{"formula": "HfSnO3", "sg": "R-3", "case": "holes", "xc": "HSE06 + SOC", "Seebeck coefficient at 300 K (doping 1e+18 per cm³) [μV/K]": 410, "Seebeck coefficient at 300 K (doping 1e+19 per cm³) [μV/K]": 219, "Seebeck coefficient at 300 K (doping 1e+20 per cm³) [μV/K]": 72}
{"formula": "Tb2Ti2O7", "sg": "Fd-3m", "xc": "r²SCAN", "nearest neighbours (Ti–O) [Å]": 1.96, "nearest neighbours (Tb–O) [Å]": 2.19}
{"formula": "TbAgSe2", "sg": "I41md", "case": "holes", "xc": "HSE", "highest power factor over relaxation time (300 K) [×10¹⁰ W/(m K² s)]": 18, "highest power factor over relaxation time (600 K) [×10¹⁰ W/(m K² s)]": 37, "highest power factor over relaxation time (900 K) [×10¹⁰ W/(m K² s)]": 54}
{"formula": "MgGa2SnN4", "sg": "I-42m", "xc": "r²SCAN", "largest longitudinal e [C/m²]": 0.58, "largest longitudinal d [pC/N]": 2.3, "largest shear d [pC/N]": 4.4, "size of hydrostatic d [pC/N]": 0.0, "largest longitudinal g [mV m/N]": 25.5, "largest thickness coupling k2 [%]": 1.1}
{"formula": "MgZrN2", "sg": "R-3m", "xc": "r²SCAN", "highest phonon frequency [cm-1]": 676, "highest longitudinal phonon frequency at gamma [cm-1]": 676, "mean phonon frequency [cm-1]": 367, "Debye temperature of the mean phonon frequency [K]": 703, "widest phonon gap [cm-1]": 0, "zero point energy [meV/atom]": 68.2}
{"formula": "Al3GaN4", "sg": "Cm", "xc": "r²SCAN", "remark": "signs depend on the cell's orientation", "piezoelectric stress coefficient (e11) [C/m²]": 0.62, "piezoelectric stress coefficient (e12) [C/m²]": -0.47, "piezoelectric stress coefficient (e13) [C/m²]": 0.00, "piezoelectric stress coefficient (e15) [C/m²]": 0.74, "piezoelectric stress coefficient (e24) [C/m²]": -0.17, "piezoelectric stress coefficient (e26) [C/m²]": -0.27}
{"formula": "Ba2CePtO6", "sg": "Fm-3m", "xc": "r²SCAN", "highest phonon frequency [cm-1]": 724, "mean phonon frequency [cm-1]": 284, "Debye temperature of the mean phonon frequency [K]": 545, "widest phonon gap [cm-1]": 155, "zero point energy [meV/atom]": 52.8, "isochoric specific heat at 298 K [J/(g K)]": 0.293}
{"formula": "SrAsO3", "sg": "P1", "xc": "r²SCAN", "mean phonon frequency (Sr) [cm-1]": 130, "mean phonon frequency (As) [cm-1]": 274, "mean phonon frequency (O) [cm-1]": 423}
{"formula": "CuInF6", "sg": "R-3", "xc": "r²SCAN", "formation energy [eV per atom]": -2.22}
{"formula": "zinc gallium telluride", "sg": "I-42m", "case": "600 K", "xc": "r2SCAN+rVV10", "lattice thermal conductivity (a) [W/(m K)]": 3.2, "lattice thermal conductivity (b) [W/(m K)]": 3.2, "lattice thermal conductivity (c) [W/(m K)]": 2.5}
{"formula": "CeSi3N5", "sg": "P212121", "xc": "HSE", "electronic permittivity": 4.82, "refractive index": 2.19, "birefringence": 0.016, "reflectance below the gap": 0.140, "electronic polarisability [Å³ per formula unit]": 14.1}
{"formula": "niobium dioxide", "sg": "P2_1/c", "case": "mobile electrons", "xc": "r2SCAN + SOC", "remark": "The undoped crystal's own electrons and holes change the coefficient by 10 μV/K or more up to 10¹⁹ per cm³ at 600 K and up to 10²⁰ at 900 K, and the second set's often at heavier doping and lower temperature too. Those values hang on the gap, and on giving electrons and holes the same relaxation time. r2SCAN usually makes a gap too narrow. HSE06 gives these bands a gap of 1.16 eV", "Seebeck coefficient at 300 K (doping 1e+18 per cm³) [μV/K]": -529, "Seebeck coefficient at 300 K (doping 1e+19 per cm³) [μV/K]": -336, "Seebeck coefficient at 300 K (doping 1e+20 per cm³) [μV/K]": -164, "Seebeck coefficient at 300 K (doping 1e+21 per cm³) [μV/K]": -56}
{"formula": "Ga4GeSb2Te", "sg": "I-42m", "xc": "HSE06 + SOC", "undoped Seebeck coefficient with scattering by density of states (600 K) [μV/K]": -410, "undoped Seebeck coefficient with scattering by density of states (900 K) [μV/K]": -302}
{"formula": "Ni4MgO8", "sg": "R-3m", "case": "600 K", "xc": "r2SCAN+U", "median speed (heat carriers along the worst direction) [km/s]": 2.3, "median lifetime (heat carriers along the worst direction) [ps]": 11}
{"formula": "FeInAs2O8", "sg": "I-4m2", "case": "600 K", "xc": "r2SCAN+U", "lattice thermal conductivity within one 100 nm grain (a) [W/(m K)]": 1.9, "lattice thermal conductivity within one 100 nm grain (b) [W/(m K)]": 1.9, "lattice thermal conductivity within one 100 nm grain (c) [W/(m K)]": 2.0}
{"formula": "thallium(I) oxalate", "sg": "P2_1/c", "case": "mobile electrons", "xc": "HSE06 + SOC", "highest power factor over relaxation time (300 K) [×10¹⁰ W/(m K² s)]": 13, "highest power factor over relaxation time (600 K) [×10¹⁰ W/(m K² s)]": 30, "highest power factor over relaxation time (900 K) [×10¹⁰ W/(m K² s)]": 40}